wurtzite AlN, Ga atom occupying an Al lattice site paired with a Zr atom occupying an Al lattice site, charge 0, spin 1/2, about Cs symmetry, nucleus: Al with 4 N at 1.85 to 1.90 Å, 3.25 Å from the atom with the most spin, mean of 2 alike by r²SCAN on HSE06 geometries -> quadrupole coupling eQVzz/h of ²⁷Al 2.30 MHz, net spin on the atom (in its Voronoi cell) 0.009 electrons
theta-Al2O3 (space group C2/m), F on O's site next to N on O's site, charge -1, spin 1/2, on the O site with 3 Al at a mean 1.83 Å and the O site with 4 Al at a mean 1.93 Å, about C1 symmetry, nucleus: Al with 6 O at 1.78 to 2.04 Å, 3.23 Å from the atom with the most spin by PBEsol on HSE06 geometries (remark: this charge is never the stable one) -> quadrupole coupling eQVzz/h of ²⁷Al -7.82 MHz, net spin on the atom (in its Voronoi cell) 0.014 electrons